Ca4FeO5 [C2/m] was studied in r2SCAN+U, where its mean atomic volume equals 13.0 Å³ per atom.